First-principles data

crystal & space group & case & theory & remark & result \\
\hline
gallium–gold neutral-atom pair in isolation & - & sign convention: + for a positive Au end, state: lowest found & scalar-relativistic r²SCAN & - & dipole moment at a separation of 0.35 Å 0.47 D; dipole moment at a separation of 0.4 Å -0.61 D; dipole moment at a separation of 0.45 Å -3.07 D; dipole moment at a separation of 0.5 Å -4.36 D; dipole moment at a separation of 0.6 Å -3.35 D; dipole moment at a separation of 0.7 Å -2.47 D \\
4H-silicon carbide & P6$_{3}$mc & $\mathrm{Mg_{Si}}$–$\mathrm{Cl_{C}}$ center, 4H polytype, charge -1, C1 symmetry, local vibrational mode: the only one, mostly of atoms other than the defect's Mg & HSE06 at r²SCAN's lattice & may lie within the host's longitudinal optical band & harmonic vibrational frequency 972 cm-1 \\
clean CoSi$_{2}$(111) surface with Si–Co–Si trilayer termination & - & surface Si atom (bonded to 3 Co and 2 Si, and to N of the adsorbate; level with the adsorbate-free surface's top heavy atom; one of 2 alike) beside intact adsorbed NO, at a coverage of 0.91/nm² & RPBE ΔSCF on r²SCAN+rVV10 geometries & its lab check passed, but had no case like this & binding energy E$_{b}$ of the silicon 2p3/2 level with respect to the Fermi energy after calibration to one experimental line 99.54 eV; E$_{B}$(Si 2p3/2) − E$_{B}$(substrate Si 2p3/2) 0.04 eV \\
elementary step CNH* + * → CN* + H* on Mo$_{3}$Si(110) with Si termination & - & - & r²SCAN+rVV10//rev-vdW-DF2 & not checked against measurements & Δ$_{r}$E for separately adsorbed species 0.32 eV \\
AlEt3 adsorbed on a free monolayer of WSe2 & - & intact molecule, surface coverage 0.66 nm^-2 & rev-vdW-DF2//r²SCAN+rVV10 & not checked against measurements; counts from the monomer, though the vapour can be largely dimers & adsorbate binding energy E$_{b}$ (more negative = stronger binding) -0.70 eV \\
a-In–Ga–Zn–O with cation ratio In:Ga:Zn = 4:1:1 & - & O atom (bonded to 3 In; 3.84 Å from the defect) at an O vacancy (charge +2; the missing O was bonded to 4 In; nearest metals In at 2.2 Å, In at 2.2 Å, In at 2.7 Å, In at 3.4 Å and In at 3.7 Å) & LAK on r²SCAN geometries & such values missed their lab check; a learned potential made the glass; includes a lasting rearrangement of the glass & ¹⁷O QCC (C_Q) 4.80 MHz \\
gas-phase reaction ZnMe(NHEt) → ZnMe + NHEt & - & - & a collision-limit estimate on r²SCAN-D4//PBE0-D3(BJ) & not checked against measurements & log10 of the upper-bound first-order rate constant (s⁻¹) in the high-pressure limit at 200 °C -15.3; log10 of the upper-bound first-order rate constant (s⁻¹) in the high-pressure limit at 300 °C -9.5; log10 of the upper-bound first-order rate constant (s⁻¹) in the high-pressure limit at 400 °C -5.4 \\
In$_{2}$O$_{3}$ with an amorphous structure & - & In atom (bonded to 5 O; 3.24 Å from the defect) at interstitial H (charge -1; as a hydroxyl; nearest metals In at 2.7 Å, In at 2.7 Å, In at 2.8 Å, In at 3.0 Å and In at 3.1 Å) & r2SCAN meta-GGA & such values missed their lab check, which had only other elements; a learned potential made the glass; it may ionize in a larger cell; metals trap two of the electrons, and in HSE06 such forms are almost never as stable as charge +1 & ¹¹⁵In quadrupolar coupling constant C_Q 237 MHz; η$_{Q}$ 0.45 \\
clean amorphous Al$_{2}$O$_{3}$ & - & surface Al atom (bonded to 3 O, and to C of the adsorbate; 0.2 Å below the adsorbate-free surface's top heavy atom) beside reacted AlMe2Cl (split into C2H6Al (on Al and O) and Cl (on Al)), at a coverage of 0.90/nm² & HSE06 ΔSCF on r²SCAN+rVV10 geometries & its lab check passed, but had no case like this; one small patch, and a learned potential made the glass; other products may be lower & E$_{B}$(Al 2p3/2) − E$_{B}$(substrate Al 2p3/2) 0.34 eV \\
low-density a-InGaZnO$_{4}$ model with ρ = 4.75 g·cm⁻³ & - & 96 O atoms, quenched sample no. 1, free of defects & r2SCAN meta-GGA & not checked against measurements; a learned potential made the glass & mean O 1s core-level binding-energy shift in the initial-state approximation for the 7 sites coordinated by 2 Ga and 1 Zn, referenced to the mean of all O sites 0.06 eV; mean O 1s core-level binding-energy shift in the initial-state approximation for the 7 sites coordinated by 1 Ga and 2 Zn, referenced to the mean of all O sites -0.22 eV; mean O 1s core-level binding-energy shift in the initial-state approximation for the 9 sites coordinated by 2 In and 1 Ga, referenced to the mean of all O sites 0.04 eV; average O 1s binding energy of the 6 atoms bound to 2 In, 1 Ga and 1 Zn relative to that of all O atoms (initial-state approximation) 0.14 eV; mean O 1s core-level binding-energy shift in the initial-state approximation for the 7 sites coordinated by 2 In and 1 Zn, referenced to the mean of all O sites -0.42 eV; mean O 1s core-level binding-energy shift in the initial-state approximation for the 5 sites bonded to 3 In, with respect to the mean of all O sites -0.17 eV \\
RuAl(110) (clean surface) & - & intact adsorbed N2, at a coverage of 1.00/nm² & r²SCAN on r²SCAN+rVV10 geometries & - & work function after adsorption 4.93 eV \\
gas-phase reaction MgCl(NH2) → MgCl + NH2 & - & - & a collision-limit estimate on ωB97M-V//PBE0-D3(BJ) & not checked against measurements & log10 of the upper-bound first-order rate constant (s⁻¹) in the high-pressure limit at 200 °C -21.8; log10 of the upper-bound first-order rate constant (s⁻¹) in the high-pressure limit at 300 °C -15.0; log10 of the upper-bound first-order rate constant (s⁻¹) in the high-pressure limit at 400 °C -10.3 \\
single Cs atom on freestanding 1T-PtSe$_{2}$ monolayer with one Se vacancy in the top Se layer & - & saddle-point geometry for through-sheet diffusion & r²SCAN+rVV10 & - & height relative to the layer mid-plane (negative below) -0.74 Å; Bader partial charge of cesium 0.75 e; site-projected moment of Cs (Hirshfeld scheme) 0.03 μB; total magnetic moment 1 μB; shortest Cs–Pt interatomic distance 3.02 Å; shortest Cs–Se interatomic distance 3.12 Å \\
copper & Fm$\bar{3}$m & $\mathrm{Pt_{Cu}}$ & LAK + defect scattering theory & spin-orbit coupling would change it & specific residual resistivity (dilute limit) 1.59 μΩ cm per at.% \\
perovskite phase of NaTaO$_{3}$ & - & (001)-oriented film under -1% biaxial strain, Pnma phase & DFT-LDA & not checked against measurements & calculated E$_{gap}$ 2.74 eV \\
wurtzite GaN & P63mc & interstitial F & r²SCAN with HSE06 band edges + a polaron self-interaction correction & a lower state may be missing; a charge may not be stable & ZPL energy for electron capture by the 0 charge state 2.52 eV; lattice relaxation energy for electron capture by the 0 charge state 1.66 eV; mean phonon energy E$_{ph}$ for capture of an electron by the 0 charge state 37 meV; S (Huang–Rhys, lower bound) for e⁻ capture at q = 0 44.7; classical NMP barrier (e⁻ capture, initial charge state 0) 0.11 eV; PL FWHM (300 K, electron capture, initial charge 0) 0.74 eV \\